amorphous InGaO_x (In/Ga = 2/1), O atom (neighbours In at 2.08 Å (which has 6 O), In at 2.11 Å (6 O), In at 2.14 Å (5 O), In at 2.32 Å (6 O)), melt-quench model no. 2, without defects, 1 eV smearing, energy calibration from the experimental ZnO peak position
functional: r²SCAN with half a core hole
remark: not checked against measurements; a learned potential made the glass
absolute height of the 1st of 3 peaks in the oxygen K-edge absorption spectrum: 0.98 Mb
O K-edge absorption cross section at the 2nd of 3 peaks: 0.78 Mb
oxygen K-edge X-ray absorption cross section at peak 3 of 3: 1.09 Mb

amorphous InZnO_x (In/Zn = 2/1), O atom (neighbours Zn at 2.07 Å (which has 4 O), In at 2.12 Å (5 O), In at 2.14 Å (6 O), In at 2.15 Å (5 O)), melt-quench model no. 4, without defects, 1 eV smearing, energy calibration from the experimental ZnO peak position
functional: r²SCAN with half a core hole
remark: not checked against measurements; a learned potential made the glass
absolute height of the 1st of 3 peaks in the oxygen K-edge absorption spectrum: 0.97 Mb
O K-edge absorption cross section at the 2nd of 3 peaks: 0.97 Mb
oxygen K-edge X-ray absorption cross section at peak 3 of 3: 0.91 Mb

reduced-density amorphous InGaZnO4 (ρ = 5.53 g cm⁻³), O atom (of a hydroxyl; neighbours Ga at 1.94 Å (which has 4 O), Zn at 2.08 Å (4 O), Zn at 2.11 Å (4 O); H at 0.986 Å; 0.99 Å from the defect) at interstitial H (charge +1; as a hydroxyl; nearest metals Zn at 2.5 Å, Ga at 2.5 Å, Zn at 2.5 Å, Ga at 2.7 Å and Zn at 3.0 Å), 1 eV broadening applied, energy calibrant: measured ZnO peak
functional: r²SCAN with half a core hole
remark: not checked against measurements; a learned potential made the glass
peak photoabsorption cross section in the single-peaked O K-edge spectrum: 1.62 Mb

amorphous InGaO_x (In/Ga = 1/2), O atom (neighbours Ga at 1.88 Å (which has 5 O), Ga at 1.90 Å (4 O), Ga at 1.92 Å (4 O)), melt-quench model no. 4, without defects, 1 eV smearing, energy calibration from the experimental ZnO peak position
functional: r²SCAN with a full core hole
remark: not checked against measurements; a learned potential made the glass
absolute height of the 1st of 4 peaks in the oxygen K-edge absorption spectrum: 1.30 Mb
O K-edge absorption cross section at the 2nd of 4 peaks: 0.90 Mb
oxygen K-edge X-ray absorption cross section at peak 3 of 4: 0.72 Mb
peak absorption cross section σ_peak at the oxygen K edge (4th peak out of 4): 0.38 Mb

a-InGaZnO (In:Ga:Zn = 2:1:3), O atom (neighbours Zn at 2.04 Å (which has 4 O), Ga at 2.06 Å (5 O), In at 2.08 Å (6 O), Zn at 2.13 Å (5 O)), melt-quench model no. 6, without defects, 1 eV smearing, energy calibration from the experimental ZnO peak position
functional: r²SCAN with a full core hole
remark: not checked against measurements; a learned potential made the glass
absolute height of the 1st of 2 peaks in the oxygen K-edge absorption spectrum: 0.98 Mb
O K-edge absorption cross section at the 2nd of 2 peaks: 0.96 Mb

amorphous GaZnO_x (Ga/Zn = 2/1), O atom (neighbours Ga at 1.82 Å (which has 4 O), Ga at 1.92 Å (5 O), Ga at 1.94 Å (4 O); 2.7 Å from the defect) at an O vacancy (charge 0; the missing O was bonded to 2 Ga and 1 Zn; nearest metals Zn at 1.5 Å, Ga at 1.6 Å, Ga at 1.8 Å, Ga at 3.1 Å and Ga at 3.3 Å), 1 eV broadening applied, energy calibrant: measured ZnO peak
functional: r²SCAN with a full core hole
remark: not checked against measurements; a learned potential made the glass
absolute height of the 1st of 2 peaks in the oxygen K-edge absorption spectrum: 1.27 Mb
O K-edge absorption cross section at the 2nd of 2 peaks: 0.84 Mb